Simulation summary

crystal	case	functional	remark	result
thermal ALD of MoSi2 on Si-terminated hexagonal MoSi2(10-11) from MoBr4, then Si2H6	doses: 10 Pa for 2 s then 100 Pa for 10 s, with 5 s purges	a mean-field microkinetic model on r2SCAN+rVV10//rev-vdW-DF2 (worse than guessing on published processes)	this model missed its lab check; growth from the precursor alone may be false; some by-products' volatility is assumed; saturation is unsure, as dense layers rebuild the surface; self-limited growth; the amount may depend on the film's assumed reach; the outcome rests on a by-product's vapour pressure, which is very unsure	net Mo growth per cycle at 400 °C 6.3 atoms/nm²; net Si growth per cycle at 400 °C 13 atoms/nm²
thermal ALD of Mo on Mo(111) from MoO2(acac)2, then N2H4	doses: 10 Pa for 2 s then 100 Pa for 10 s, with 5 s purges, acac: acetylacetonate	a mean-field microkinetic model on rev-vdW-DF2 (worse than guessing on published processes)	this model missed its lab check; the precursor already loosens a ligand as it lands; the model has no sink for the precursor's carbon, so any that stays limits growth; saturation is unsure, as dense layers rebuild the surface; no growth of Mo, with solid C favoured; that may be false, as this functional puts deposition too far uphill	net Mo growth per cycle at 100 °C 0.00 atoms/nm²; net Mo growth per cycle at 200 °C 0.00 atoms/nm²